First-principles data

[PET-OMAD-S (machine-learned potential)] MgAg2SnSe4 (I-42m) (remark: without LO-TO splitting): highest phonon wavenumber at q = 0 (without LO–TO splitting) = 275 cm⁻¹